Computed values

Mg2PbS3, (11-20) film, about 8 Å thick (on the ordered crystal's own axes), with Hg for the outermost Pb / HSE03 / theoretical minimum direct energy gap: 1.459 eV
SrGeTeO6 [P312], (11-20) surface, 10.2 Å film / HSE06 / γ_surf: 1.2 J/m²